First-principles data

Calculations on a (001) slab of Fe4Al3 (about 10 Å thick ({100} on the underlying cubic axes), with Si for the outermost Al) with DFT (LDA) yield a computed energy gap of 0.00 eV.

With HSEsol+SOC, we obtain for BaAl2Ti2O8(10-11) surface (P-3, #147) (12.3 Å film) a computed energy gap of 5.77 eV.

With DFT-HSE06, we obtain for BaAlGeF(101) surface (P4/nmm, #129) (11.6 Å film) a computed energy gap of 0.21 eV.

Experiment gives Nb (phase not stated) a band gap of 0 eV (a metal, no gap). With DFT-HSE06, we obtain for Nb (Fd-3m, #227) a computed energy gap of 0.00 eV.

Calculations on CsHg2TlSe4 (I222, #23) with CAM-B3LYP yield a computed energy gap of 4.60 eV.

Calculations on HfTaSi(100) surface (P4/nmm, #129) (5.7 Å film) with DFT-HSE06 yield a computed energy gap of 0.00 eV.

With DFT-r2SCAN, we obtain for RuH(110) surface (Fm-3m, #225) (5.6 Å film) a computed energy gap of 0.00 eV.

Calculations on the (110) surface of SrPdTe (I41md) (18.8 Å film) with DFT-HSE06 yield a computed energy gap of 0.93 eV.

With MS0, we obtain for Bi2SbTe(10-10) surface (R-3m, #166) (8.0 Å film) a computed energy gap of 0.00 eV.

With DFT-r2SCAN, we obtain for the (110) surface of B2 RhGa (Pm-3m) (4.2 Å film) a computed energy gap of 0.00 eV.

With DFT-r2SCAN, we obtain for the (10-11) surface of Sr4Te3 (R-3m) (11.9 Å film) a computed energy gap of 0.00 eV.

Calculations on Y3RhAlIn2Ge2 (Ama2, #40) with DFT-HSE06 yield a computed energy gap of 0.00 eV.

Calculations on Ca6Cu2N4SO (I4/mmm, #139) with HISS yield a computed energy gap of 0.00 eV.

Calculations on YScCu2Ga2(11-20) surface (P-3m1, #164) (8.5 Å film) with DFT-HSE06 yield a computed energy gap of 0.00 eV.

Calculations on Hf2Pd2Au (Cmcm, #63) with OFR2 yield a computed energy gap of 0.00 eV.

Calculations on TiVO4(010) surface (Imm2, #44) (5.6 Å film) with DFT-PBEsol yield a computed energy gap of 0.00 eV.

Calculations on ScSiGeTaO8 (I-4m2) with HSEsol yield a computed energy gap of 5.43 eV.

Calculations on MgCdZn2S4 (Cm, #8) with GW (G0W0 from PBEsol) yield a computed energy gap of 2.73 eV.

With HSEsol, we obtain for a (010) slab of BeZnS2 (about 7 Å thick ({110} on the underlying cubic axes)) a computed energy gap of 4.04 eV.

With HSE06+D3, we obtain for Zr4O4Te3S (I4mm, #107) a computed energy gap of 1.42 eV.

With DFT-HSE06, we obtain for the (311) surface of ScRh3 (Pm-3m) (3.5 Å film) a computed energy gap of 0.00 eV.

Measurements on SrS (Fm-3m) find a band gap of 4.1 eV (298 K). Calculations on rock-salt SrS with DFT-HSE06 yield a computed energy gap of 3.47 eV.

Calculations on the (110) surface of ZrAgAl (Cmcm) (9.1 Å film) with DFT-r2SCAN yield a computed energy gap of 0.00 eV.

Calculations on InAuZrTe3(010) surface (P2_1/m, #11) (8.1 Å film) with DFT-PBEsol yield a computed energy gap of 0.60 eV.